First-principles data

crystal & space group & case & method & density of states within about 0.4 eV of the Fermi level [states/eV per atom] \\
\hline
TaMoS₃Se & P3m1, No. 156 & substitutional Cl on the S site (site 1 of 3), 1 in 12 & r²SCAN+rVV10 & 0.229 \\